Within DFT-PBEsol, an AgPtY(010) slab [Cmcm, orthorhombic] (14.3-Å-thick slab) is found to have a surface energy σ of 1.58 J m⁻².

Within DFT-HSE06, an IrSrGe3(100) slab [I4mm, tetragonal] (6.7-Å-thick slab) is found to have a theoretical energy gap of 0.00 eV.

Sn_Bi^0 in BiSn4La3 [I4/mcm, tetragonal] (pure-element reservoirs, 32-atom supercell) was studied in DFT-PBEsol, where its E_form equals 0.19 eV.

CuPd2 [I4/mmm, tetragonal] was studied in HISS, where its density of states within about 0.4 eV of the Fermi energy equals 0.395 states/eV per atom.

V_Ag^0 in Sn5Ag [Fmmm, orthorhombic] (24-atom host supercell, Ag-rich regime) was studied in DFT-r2SCAN (remark: doubtful: it relaxed to a cell whose proportions differ from the given one's by over 8%), where its E_form equals -0.02 eV.

V_Pd^0 (9-fold site) in Pd3SrSi [P4/nmm, tetragonal] (supercell size: 40 atoms) was studied in DFT-PBEsol, where its density of states within about 0.4 eV of the Fermi energy equals 0.405 states/eV per atom.

The (100) surface of Sr4Sb2O [I4mm] (9.9 Å film) was studied in SCAN+rVV10, where its IP equals 2.85 eV.

Within r²SCAN+SOC, Al_Y^0 (next to 2 Al and 5 Ga) in ordered YGa0.75Al0.25 [Pmm2, orthorhombic] (pure-element reservoirs, 32-atom supercell) (remark: doubtful: it includes the strain energy of another functional's geometry) is found to have an E_form of 1.92 eV.

PdCs2TeSe [Pmc2_1, orthorhombic] was studied in DFT-HSE06, where its mean atomic volume equals 35.8 Å^3/atom.

A two-dimensional crystal of NbHfS2Te2 [P2/m, monoclinic] (1 ML) was studied in r²SCAN-L, where its WF equals 4.72 eV.

The (100) surface of ZrNbSb [Pnma] (7.3 Å film) was studied in r²SCAN+SOC, where its WF equals 2.86 eV.

V_S^0 in chalcopyrite-type silver iron sulfide (supercell size: 40 atoms) was studied in r²SCAN+rVV10, where its net spin magnetic moment per cell equals 0.000 Bohr magnetons and its highest spin moment of any atom equals 3.508 Bohr magnetons.

Zr_Hf^0 in ZrHf2C2N [P-3m1, trigonal] (pure-element reservoirs, 24-atom supercell) was studied in MACE-MPA-0 (machine-learned potential), where its E_form equals 0.28 eV.

Al_B in YCaB2O6 [R-3, rhombohedral] (1 out of 8) was studied in DFT (LDA), where its density of states within about 0.4 eV of the Fermi energy equals 0.529 states/eV per atom.

Within HISS+SOC, a NbAl2KO6(001) slab [C2/c, monoclinic] (8.5-Å-thick slab) is found to have an electron affinity of 2.67 eV.

NbRb2Cl6 [Fm-3m, cubic] was studied in DFT-r2SCAN, where its mean atomic volume equals 28.4 Å^3/atom.

Within DFT-PBEsol, an Y2GeAs(001) slab [Cmcm, orthorhombic] (6.0-Å-thick slab) is found to have a WF of 3.32 eV.

Within SOGGA, Au8Pd [I4/mmm, tetragonal] is found to have a density of states within about 0.2 eV of the Fermi energy of 0.298 states/eV per atom.

Within HISS+SOC, a (10-10) film of MgScCu2 (about 11 Å thick (on the ordered crystal's own axes), with Au for the outermost Cu) is found to have a WF of 4.06 eV.

Within PET-OMat-S (machine-learned potential), V_C^0 (site 3 of 7) in Zr4Hf4C7N [Cm, monoclinic] (pure-element reservoirs, 48-atom supercell) is found to have an E_form of 1.70 eV.

As_Ge in zirconium monogermanide [Pnma, orthorhombic] (1 out of 16) was studied in DFT (LDA) (remark: doubtful: it includes the strain energy of another functional's geometry), where its substitution energy equals -0.16 eV.

Within rev-vdW-DF2, Rh_Pd^0 in Cu5Pd2Rh [I4/mmm, tetragonal] (pure-element reservoirs, 32-atom supercell) (remark: doubtful: it includes the strain energy of another functional's geometry) is found to have an E_form of 0.58 eV.

Within HISS, Be_Co in delafossite CoPdO2 (1 out of 7) is found to have a density of states within about 0.4 eV of the Fermi energy of 0.063 states/eV per atom.

a Sc3Se(110) slab [I-4, tetragonal] (7.8-Å-thick slab) was studied in LDA (VWN), where its density of states within about 0.2 eV of the Fermi energy equals 1.393 states/eV per atom.

Cu_Ni (next to 4 Ir and 8 Ni) in Ni2RhIr [P4mm, tetragonal] (1 out of 16) was studied in MACE-MPA-0 (machine-learned potential), where its substitution energy equals 0.15 eV.

Mn substituting for Co in CoAg [R-3m] (1 in 16) was studied in DFT-r2SCAN (remark: doubtful: it includes the strain energy of another functional's geometry), where its substitution energy equals -0.84 eV.

a NiCoRu(100) slab [C2/m, monoclinic] (10.5-Å-thick slab) was studied in HISS (remark: doubtful: it includes the strain energy of another functional's geometry), where its surface energy σ equals 1.90 J m⁻².

Pt_Au in CuAu2Ti [P4/mmm, tetragonal] (1 out of 16) was studied in DFT-PBEsol (remark: doubtful: the cells may differ in a second way, such as a distortion that only some of them made, so their differences needn't come from the stated change), where its substitution energy equals -0.62 eV.

Within DFT-PBEsol, C15 NbCo2 [Fd-3m] is found to have a refractive index at 589 nm of 2.859 and a refractive index at 193 nm of 0.976.

Within r²SCAN+D3(BJ), V_Ga^0 (site 6 of 7) in Ga7P6Sb [R3m, rhombohedral] (supercell size: 42 atoms) (remark: doubtful) is found to have a net spin magnetic moment per cell of 1 Bohr magnetons and a highest spin moment of any atom of 0.126 Bohr magnetons.

Mg_Ti in alpha2-trititanium aluminide (1 out of 18) was studied in DFT-HSE06, where its theoretical energy separation between the highest filled and lowest empty states equals 0.000 eV.

Within DFT-PBEsol, a Nb4Ti(001) slab [C2/m, monoclinic] (8.3-Å-thick slab) is found to have a theoretical energy gap of 0.00 eV.